Simulation summary

crystal & symmetry & theory & total magnetic moment per atom [μB/atom] \\
\hline
niobium molybdenum carbide Nb2Mo2C3 & C2/m & DFT-r2SCAN & 0.0 \\
Lu-Th-Ir compound LuThIr4 & F-43m & DFT-r2SCAN & 0.0 \\